Computed values

formula; space group; case; theory; remark; result
hydroxylated α-Al2O3(0001) with terminal and bridging OH densities of 5.1 and 5.1 nm⁻²; -; "band of the Al-O stretch of OH bonded to Al (mixed with the motion of the slab's own bonds; 7 modes per cell), cell covering 1.4 square nanometres"; GGA-PBEsol; "not checked against measurements; rough, from few k-points"; sum of the two in-plane components of the infrared intensity per cell 210 km/mol
gaseous RuOF⁺; -; singlet, cation of: fluorooxoruthenium; ωB97X-D3(BJ); -; "Ru Hirshfeld charge 1.17 e; O Hirshfeld charge -0.02 e; F Hirshfeld charge -0.14 e"
CdTe; F-43m, cubic; 90° Shockley partial, Burgers vector 1/6⟨112⟩, line along ⟨110⟩, glide plane (111), core structure: glide set, unreconstructed, dipole array with cores 22 Å apart; r²SCAN; "not checked against measurements; the cell has little or no gap, so it may not be converged"; "shortest Cd–Te bond in the Cd dislocation core 2.72 Å; d_max(Cd–Te) at the Cd core 2.98 Å"
monoclinic HfO2; -; interstitial hydrogen next to interstitial hydrogen, total magnetic moment 1 μB for q = +1 and 0 μB for q = 0, metastable configuration at q = +1; HSE; "one charge is never the lowest (negative U); one vibration describes it poorly; such values missed their lab check"; "accepting-mode phonon energy ħΩ for charge state +1, along the +1/0 configuration coordinate 91 meV; Huang–Rhys factor for lattice relaxation after the charge-state change +1 → 0, evaluated in charge state 0 49; accepting-mode phonon energy ħΩ for charge state 0, along the +1/0 configuration coordinate 91 meV"
bare TiN(100); -; "reaction Ru(EtCp)2 → C14H17Ru* + H* (by C-H scission, on the surface's metal atoms; Ru(EtCp)2 = bis(ethylcyclopentadienyl)ruthenium) at a full inhibitor layer of butanethiol (bound by BuSH → C4H9S* + ½ H2; 5.6 per nm²), less one molecule per cell,, 1.78 nm² cell, gas at 10 Pa"; transition-state theory on optB88-vdW//r2SCAN+rVV10; "not checked against measurements; from a constrained structure, not a true saddle; the final products' energy is unknown; the inhibitors move aside, over an unknown barrier; the reference layer relaxed to a lower form; with estimated vibrations"; "log10 of the net rate per site in s⁻¹ at 150 °C, ignoring competing reactions -25.1; log10 of the net rate per site in s⁻¹ at 250 °C, ignoring competing reactions -20.5; log10 of the net rate per site in s⁻¹ at 350 °C, ignoring competing reactions -17.3"
amorphous SiO2 with 4.1 OH per 100 Å² of surface; -; TiBr4 adsorbed, cell footprint 1.45 nm²; transition-state theory on ωB97M-V//r2SCAN+rVV10; "not checked against measurements; one patch of a glass that a learned potential made; the reference surface relaxed to a lower form; the slab has a lower form"; "Arrhenius desorption activation energy of the intact molecule at 250 °C 0.66 eV; log10(k_des/s⁻¹) for molecular desorption at 150 °C 9.6; log10(k_des/s⁻¹) for molecular desorption at 250 °C 11.1; log10(k_des/s⁻¹) for molecular desorption at 350 °C 12.1; log10(k_des/s⁻¹) for molecular desorption at 450 °C 12.8"
monoclinic Ga2O3; -; oxygen-site arsenic, 3-fold O site with 2 tetrahedral Ga neighbors, q = +1; r²SCAN; -; As displacement from the ideal lattice site 0.45 Å
wurtzite AlN co-doped with Mg (16.7% of cation sites) and Si (16.7% of cation sites); -; unstressed, disorder represented by a single Al32Mg8Si8N48 quasirandom cell; HSE; -; "basal-plane static dielectric constant at fixed strain 8.05; static dielectric constant along c at fixed strain 9.36"
an adlayer of atomic I on Al-terminated Al3Ta(110); -; 1.4 nm² cell; rev-vdW-DF2; -; "eΦ at an adsorbate coverage of 0.7 per nm² 4.31 eV; average QTAIM (Bader) charge per adsorbate at 0.7 nm⁻² -0.72 e; eΦ at an adsorbate coverage of 1.4 per nm² 4.53 eV; average QTAIM (Bader) charge per adsorbate at 1.4 nm⁻² -0.70 e; eΦ at an adsorbate coverage of 2.9 per nm² 4.75 eV; average QTAIM (Bader) charge per adsorbate at 2.9 nm⁻² -0.69 e"
wurtzite ZnO co-doped with Li (25% of cation sites) and B (25% of cation sites); -; unstressed, disorder represented by a single Zn24Li12B12O48 quasirandom cell; GGA-PBEsol; the same calculation in r2SCAN+rVV10 missed its lab check; "ordinary component of the high-frequency dielectric tensor, E ⊥ c 3.64; high-frequency dielectric constant parallel to the c axis 3.69"
Ge(100)-(2×1), with one OH and one H on each dimer, and every OH on the same side of the row; -; band of the symmetric Mo-O stretch of O bonded to Mo (one mode per cell) at the reacting site after the step O-H* + MoO2Cl2 → O-MoO2Cl* + HCl, 1.3 nm² cell; GGA-PBEsol; the product may have lower forms; mean bond distance of the stretching bonds 1.696 Å
an O vacancy near the interface of HfO2/SiO2 on Si(001); -; 3.5 Å into the amorphous HfO2 from interface 2, the first interface of SiO2 with HfO2, at a site bonded to 3 Hf; HISS; "one site in one model; a metastable level in HSE06; the glass itself may hold the carrier; a nearby site is lower; a lower state of another sort isn't counted; the same calculation in HSE06 missed its lab check"; thermodynamic charge-state transition energy (+1/0) from the top of the silicon valence band 1.07 eV
amorphous In-Ga-Zn oxide (In:Ga:Zn = 10:1:1); -; "In atom (with a share of the trapped electrons; neighbours O at 2.05, 2.10, 2.16 and 2.28 Å; nearest metal In at 2.77 Å; 5.5 Å from the defect) at interstitial H (charge -1; as a hydroxyl; nearest metals In at 2.5 Å, In at 2.6 Å, In at 2.8 Å, In at 2.8 Å and Zn at 3.4 Å)"; HSE06 on r2SCAN geometries; "such values missed their lab check, which had only other elements; a learned potential made the glass; it may ionize in a larger cell; metals trap two of the electrons, and in HSE06 such forms are almost never as stable as charge +1"; "¹¹⁵In NQCC (C_Q) -156 MHz; asymmetry parameter of the nuclear quadrupole interaction 0.28"
monoclinic (P21/c) Hf0.5Zr0.5O2 with Ga on 3.12% of the cation sites and F on 1.56% of the anion sites; -; stress-free, one quasi-random Zr16Hf15GaO63F cell; r²SCAN; not checked against measurements; "shortest axis of the pseudocubic unit cell 5.133 Å; intermediate axis length of the pseudocubic unit cell 5.189 Å; maximum pseudocubic lattice parameter 5.323 Å"
Si(111), with one OH on each top Si atom; -; reaction O-H* + SiMe3(NMe2) → O-SiMe3* + HNMe2 (first ligand exchange), cell cross-section 1.15 nm² parallel to the surface; RPBE//r2SCAN+rVV10; r2SCAN+rVV10 missed its lab check on barriers; "Ea from the adsorbed state 0.90 eV; transition-state energy relative to the separated reactants 1.07 eV; reverse barrier from the adsorbed products 1.28 eV; max(Ej − Ei) over all states i and later states j of the reaction path, including the desorbed state 1.26 eV"
I-atom loss on electron ionization of gaseous BH2I (products: BH2⁺ + I + 2 e⁻); -; -; r2SCAN-D4//ωB97X-D3(BJ); not checked against measurements; thermochemical threshold Eth(0 K) 12.18 eV